DFT results

compound & case & method & remark & result \\
\hline
α-cristobalite SiO$_{2}$(101) slab bearing 4.9 single silanols (≡Si-OH) per square nanometer of surface & band of the torsion of OH bonded to Si (mixed with the Hf-C stretch of CH3 bonded to Hf; one mode per cell) at the reacting site after the step O-H* + HfCp2Me2 → O-Hf(C5H5)2Me* + CH4, cell covering 1.6 square nanometres & r2SCAN+rVV10 & not checked against measurements; the product may have lower forms & infrared intensity (per cell, field normal to the surface) 15 km/mol \\
monoclinic HfO$_{2}$ & Sc–Cu defect pair (Sc$_{\mathrm{Hf}}$–Cu$_{\mathrm{i}}$), charge +1, spin 1/2, about C1 symmetry, nucleus: Hf with 7 O at 2.04 to 2.27 Å, 3.76 Å from the atom with the most spin & PBEsol on HSE06 geometries & - & net spin on the atom (in its Voronoi cell) 0.004 electrons \\